First-principles data

4H-SiC, defect pair of boron replacing carbon and oxygen replacing carbon (B_C–O_C), 4H polytype, charge 0, spin 1/2, on the hexagonal site of C and the quasi-cubic site of C, about Cs symmetry, nucleus: Si with 4 C at 1.86 to 1.89 Å, 2.9 Å from the atom with the most spin, mean of 2 alike / r2SCAN on HSE06 geometries / spin density integrated over the atom's Voronoi cell 0.025 electrons
polar Pca2₁ phase of HfO2 with 6.25 cat.% Er and compensating vacancies on 1.56% of O sites, σ = 0, Hf30Er2O63 SQS (one configuration), monodomain, direction 1 = longest axis, direction 3 = +P defined from the fluorite structure / DFT-r2SCAN (remark: not checked against measurements) / d33 -1.6 pm/V / d31 -3.1 pm/V / d32 -1.8 pm/V / d15 -3.1 pm/V / d24 6.6 pm/V / d33,f piezo coefficient of a clamped thin film (c-axis direction) -3.04 pm/V
amorphous InGaO_x (In/Ga = 3/1), O atom (neighbours Ga at 1.83 Å (which has 4 O), In at 2.12 Å (5 O), In at 2.14 Å (6 O); 3.62 Å from the defect) at an O vacancy (charge 0; the missing O was bonded to 2 In and 1 Ga; nearest metals Ga at 1.6 Å, In at 2.0 Å, In at 2.6 Å, In at 2.9 Å and In at 3.7 Å) / HSE06 ΔSCF on r2SCAN geometries (remark: not checked against measurements; a learned potential made the glass) / O 1s BE shift vs. mean O BE of the defect-free film -0.06 eV
diamond cubic Si, defect pair of a substitutional boron dopant and a substitutional zinc dopant (B_Si–Zn_Si), charge -1, C3v symmetry, atom: the defect's B, with 3 Si as neighbours / DFT-r2SCAN / on-site force constant along the stiffest axis (all other atoms fixed) 15.6 eV/Å² / intermediate principal value of the onsite force-constant tensor Φii (all other atoms clamped) 15.5 eV/Å² / on-site force constant along the softest direction (all other atoms fixed) 4.69 eV/Å²